Calculated properties

With r²SCAN+rVV10, we obtain for the reaction Si-O + NH3 → Si-NH2 + H-O of one molecule with one Si-O bond in amorphous HfSiO4 (at one 1.62 Å bond picked as typical, with the attacked Si bonded to 4 O, and the leaving O to 2 Si at an angle of 138° to the bond) (remark: barely checked against measurements; a learned potential made the glass; other bonds change too; probably about 0.2 eV too low, to judge by coupled cluster on molecules; the search is unsure in glasses with a metal; includes the molecule's move from another atom, where it may react more easily) an activation barrier (from the molecule's lowest state beside the bond) of 2.39 eV.

Calculations on the reaction OH* → O* + H* (decomposition of an adsorbed fragment; the group's H moves to a surface N atom that is three or more bonds from its site, and its O atom bonds to a surface Al atom that is two bonds from its site) at two bonded surface atoms (Al-OH and N-H) on otherwise clean AlN(10-10) surface (in-plane supercell area of 1.23 nm²) with r²SCAN+rVV10 (remark: this method missed its lab check on barriers) yield an activation barrier of 1.29 eV and a reverse barrier of 1.13 eV.

With HSE06-D3(BJ)//r²SCAN+rVV10 with a ωB97M-V cluster correction, we obtain for the reaction N-WF3(NH2)2* + NH3 → N-WF2(NH2)3* + HF (co-reactant's ligand exchange; following N-H* + WF6 → N-WF5* + HF and then N-WF5* + NH3 → N-WF4(NH2)* + HF and then N-WF4(NH2)* + NH3 → N-WF3(NH2)2* + HF; the grafted W is bonded to one N of the surface; one surface proton has also moved) on β-Si3N4(0001) surface with 6.0 NH2/nm² and 6.0 NH/nm² (in-plane supercell area of 1.50 nm²) (remark: r2SCAN+rVV10 missed its lab check on barriers; a higher saddle may lie on the way; other bonds change too) an activation barrier (from the adsorbed state) of 0.97 eV and an overall barrier (largest rise from any state to a later one, desorption included) of 1.76 eV.

Calculations on the reaction Si-OH + CH3OH → Si-OCH3 + H2O of one molecule with one Si-OH bond in amorphous SiO2 with one OH group to six Si (modelled as Si36O75H6) (at one 1.61 Å bond picked for a low transition state, with the attacked Si bonded to 4 O, and the leaving O to 1 H and 1 Si at an angle of 121° to the bond) with rev-vdW-DF2 on r²SCAN+rVV10 geometries (remark: barely checked against measurements; the glass is a bond-switching model; probably about 0.2 eV too low, to judge by coupled cluster on molecules; the highest of 2 saddles) yield an activation barrier (from the molecule's lowest state beside the bond) of 1.14 eV.

Calculations on the reaction NH3 → NH2* + H* (dissociative adsorption) on adsorbate-free Au(111) (A = 1.16 nm² per surface cell) with rev-vdW-DF2//r²SCAN+rVV10 (remark: r2SCAN+rVV10 missed its lab check on barriers) yield an activation barrier (from the adsorbed state) of 2.13 eV, a transition-state energy (relative to the separated reactants) of 1.56 eV and a reverse barrier of 0.20 eV.

Calculations on the etch step (*O)2SiF2 + HF(g) + MeOH(g) → (*O)SiF3 + *OH + CH3OH(g) (HF breaking the Si-O back bond, with MeOH as the proton's relay) on α-quartz SiO2(0001) with 9.7 geminal silanols per nm² (1.44 nm² cell) with r²SCAN+rVV10 (remark: this method missed its lab check on barriers; a higher saddle may lie on the way; a lower path may exist) yield an activation barrier (from the adsorbed state) of 1.52 eV, a transition-state energy (relative to the separated reactants) of -0.02 eV, a reverse barrier (from the adsorbed products) of 0.64 eV and an overall barrier (largest rise from any state to a later one, desorption included) of 1.52 eV.

Calculations on the ligand transfer O* + Hacnac → O-H* + acnac* (acnac = 4-iminopent-2-en-2-olate), which hands acnac to a top Y atom (originally bonded to 5 O) on bare bixbyite-type Y2O3(111) (surface area of 1.94 nm² per cell) with HSE06-D3(BJ)//r²SCAN+rVV10 (remark: not checked against measurements; the ligand ends on another atom) yield an activation barrier (from the adsorbed state) of 0.05 eV, a transition-state energy (relative to the separated reactants) of -1.87 eV, a reverse barrier of 0.65 eV and an overall barrier (largest rise from any state to a later one) of 0.05 eV.

Calculations on the reaction Ga(CH3)2* → GaCH3* + CH3* (decomposition of an adsorbed fragment; the group's CH3 moves to a surface Ga atom that is bonded to its site, and its Ga atom bonds to a surface Ga atom that is bonded to its site) at two bonded surface atoms (Ga-CH3 and P-Ga(CH3)2) on otherwise clean GaP(110) surface (in-plane supercell area of 1.25 nm²) with rev-vdW-DF2//r²SCAN+rVV10 (remark: r2SCAN+rVV10 missed its lab check on barriers) yield an activation barrier of 0.57 eV and a reverse barrier of 0.42 eV.

Calculations on the etch step (*Si)2(*SiI)SiI + I(g) → Si-I-Si, with the radical bridging the two atoms whose bond has parted (I• breaking the Si-Si back bond) on Si(100)-(2×1) surface with every surface dimer terminated by one I per atom (surface area of 1.18 nm² per cell) with HSE06-D3(BJ)//r²SCAN+rVV10 (remark: this method missed its lab check on barriers; a higher saddle may lie on the way; a lower path may exist; includes the strain of a crowded layer; its electronic state is in doubt; semilocal DFT tends to lower or remove radicals' barriers; the saddle may be that of another motion) yield an activation barrier (from the adsorbed state) of 1.30 eV, a reverse barrier (from an intermediate) of 0.15 eV and an overall barrier (largest rise from any state to a later one) of 1.30 eV.

With HSE06-D3(BJ)//r²SCAN+rVV10 with a ωB97M-V cluster correction, we obtain for the reaction PH2* → PH* + H* (decomposition of an adsorbed fragment; the group's H moves to a surface C atom that is bonded to its site) at two bonded surface atoms (C-PH2 and bare C) on otherwise H-covered diamond(110) (1.07 nm² cell) (remark: r2SCAN+rVV10 missed its lab check on barriers) an activation barrier of 0.84 eV and a reverse barrier of 1.61 eV.

Calculations on the etch step (*Ge)(*GeH)GeF2 + HCl(g) → (*GeH)GeClF2 + *GeH (HCl breaking the Ge-Ge back bond; once the site has reacted with 1 HF) on Ge(110), with one H on each top Ge atom (1.36 nm² cell) with RPBE//r²SCAN+rVV10 (remark: r2SCAN+rVV10 missed its lab check on barriers) yield an activation barrier (from the adsorbed state) of 1.77 eV, a transition-state energy (relative to the separated reactants) of 1.78 eV and a reverse barrier of 2.35 eV.

With RPBE//r²SCAN+rVV10, we obtain for the etch step (*NH)(*O)SiF2 + HCl(g) → (*O)SiClF2···*NH2 (HCl adding across the Si-N back bond; once the site has reacted with 1 HF) on amorphous Si2N2O terminated with 1.7 NH2, 3.4 OH and 3.4 NH groups per nm² (before the step, the reacting Si has bonded neighbors F at 1.58 and 1.60 Å, O at 1.62 Å and N at 1.68 Å, simulation cell area 1.18 nm²) (remark: r2SCAN+rVV10 missed its lab check on barriers; a higher saddle may lie on the way; a proton is already shared or passed in the adsorbed state; its edge-sharing tetrahedra may be unusually reactive; one patch of a glass that a learned potential made; one site of one small amorphous model; other bonds change too; the saddle covers only a later part of the step; the surface is metastable, as it has a lower form) an activation barrier (from the adsorbed state) of 0.84 eV.